Computed values

r2SCAN ΔSCF on r2SCAN+rVV10 geometries predicts that a surface Ru atom (bonded to 9 Ru, and to Cl and Hf of the adsorbate; level with the adsorbate-free surface's top heavy atom) beside intact adsorbed HfCp2Cl2 on clean (0001) surface of ruthenium (0.99 nm⁻² coverage) (remark: its lab check passed, but had no case like this; partly dissociated, with a bond stretched by over 18%) has a BE(Ru 3d5/2) relative to the Fermi edge with single-line experimental calibration of 279.79 eV, a Ru 3d5/2 binding energy shift relative to the substrate peak of -0.21 eV, a Ru 3d5/2 CLS in the initial-state approximation, relative to the substrate peak of -0.16 eV and a final-state relaxation term in BE(Ru 3d5/2) − BE(substrate Ru 3d5/2) of -0.05 eV.